First-principles data

## largely disordered Cu3Sr/amorphous HfSiO4, with 7 O/nm² at the interface
r2SCAN results
remark: a learned potential made the glass; this method failed its lab check
effective work function (EWF): 3.735 eV

## Pt(111) on YAlO3(100) (orthorhombic perovskite structure)
r2SCAN+rVV10 results
remark: this method failed a lab check: a work of adhesion's change between two substrates
work of interfacial separation per unit area: 1.42 J/m²
interfacial work of adhesion (bounded above by 2γ of the metal): 1.42 J/m²
contact angle θ: 109 degrees

## Sn(100)–ZrO2(101) (tetragonal zirconia type) interface
r2SCAN+rVV10 with HSE06 band edges results
n-type barrier height: 1.41 eV

## Ta2Si/Si(001) interface
r2SCAN results
specific interface energy γi: 1.51 J/m²

## Pt5Ga3/CdS(10-10) interface
r2SCAN results
specific interface energy γi: 0.76 J/m²

## monolayer SnSe on IrTe2
r2SCAN+rVV10 results
unrelaxed W_sep: 0.412 J/m²
vertical separation dz at the interface: 3.208 Å
work function Φ of the contact: 5.115 eV
vacuum level shift on adding the 2D layer: -0.481 eV

## cubic Ba2MgWO6(110) on orthorhombic MgB7(010)
r2SCAN+rVV10 results
interface separation energy: 1.94 J/m²
shortest interatomic distance across the interface: 1.47 Å
interfacial dipole shift: -0.59 eV

## body-centered cubic Mo(110) on tetragonal InGaSb2(100) [zincblende (110)]
r2SCAN+rVV10 results
shortest interatomic distance across the interface: 2.55 Å
interfacial dipole shift: 0.47 eV

## cubic BaF2(111) contacted by cubic VH2(111)
r2SCAN+rVV10 with HSE06 band edges results
remark: this method failed a lab check: a barrier's change between two metals on one substrate
n-type barrier height: 2.92 eV
p-type barrier height: 5.91 eV

## cubic antiperovskite Na3OCl(110) on orthorhombic La2TiO5(001)
r2SCAN+rVV10 results
interface separation energy: 1.36 J/m²
shortest interatomic distance across the interface: 1.82 Å
interfacial dipole shift: -1.23 eV

## Fd-3m ZrW2(111) on P-4m2 HgCdTe2(001) [zincblende (100)]
r2SCAN+rVV10 with HSE06 band edges results
remark: this method failed a lab check: a barrier's change between two metals on one substrate
n-type barrier height: -0.34 eV
p-type barrier height: 0.77 eV

## Na(110) on Sr-ended SrSnO3(010) (orthorhombic perovskite structure)
r2SCAN+rVV10 with HSE06 band edges results
n-type barrier height: 0.04 eV

## hexagonal Pt2B(10-10) on tetragonal AlInP2(100) [zincblende (110)]
r2SCAN+rVV10 results
shortest interatomic distance across the interface: 1.94 Å
interfacial dipole shift: 0.31 eV

## cubic HfO2(110) on rhombohedral RhF3(10-14)
r2SCAN+rVV10 results
interface separation energy: 3.31 J/m²
shortest interatomic distance across the interface: 2.00 Å
interfacial dipole shift: -2.71 eV

## ζ-Fe2N-type W2C(010) on hexagonal C(0001)
r2SCAN+rVV10 results
interface separation energy: 0.80 J/m²
shortest interatomic distance across the interface: 2.48 Å
interfacial contact potential: 0.16 eV

## interface of Si1−xGex (x = 0.84375) with Si1−xGex (x = 0.40625) on Ge(001)
HSE06 + SOC results
conduction band offset of the second layer with respect to the first layer: -0.461 eV
valence band offset of the first layer with respect to the second layer: 0.231 eV
calculated band gap of the first layer: 0.844 eV
calculated band gap of the second layer: 0.614 eV